DFT results

Calculations on MnFe4Ni5 (space group P2/m) with r2SCAN+rVV10 yield a density of states within about 0.2 eV of the Fermi energy of 0.561 states/eV per atom, a spin polarization near the Fermi level of -49.16 % and a maximum site-projected spin moment of 3.343 μB.
Calculations on ordered Sn0.5Si0.5O2 (space group Cmmm) (lattice fixed to that of GeSiO4) with B3LYP yield a theoretical energy band gap of 6.3 eV.
Calculations on a two-dimensional crystal of ordered W0.5Mo0.5Te2 (+2% uniaxial strain along the shortest lattice vector) with DFT-PBE yield a vacuum work function of 4.5 eV.
Calculations on TiW (space group Cmmm) with WC yield a density of states within about 0.2 eV of the Fermi energy of 1.351 states/eV per atom and an average Fermi velocity of 4.153 10⁵ m/s.
With DFT-PBEsol, we obtain for Ti3VO8 (space group C222) a maximum site-projected spin moment of 0.841 μB.
With DFT-r2SCAN, we obtain for GaBSb2 (space group P-4m2) (remark: without LO-TO splitting) a maximum zone-center phonon frequency (no LO-TO splitting) of 529 cm-1.
With DFT-PBEsol, we obtain for MgCd2SeTe2 (space group Cm) (uniaxial strain ε = +3% along [010]) (remark: doubtful) a static k value of 10.
With PET-OMat-S (machine-learned potential), we obtain for ordered WSn0.2Si1.8 (space group Fmm2) (remark: without LO-TO splitting) a maximum zone-center phonon frequency (no LO-TO splitting) of 407 cm-1.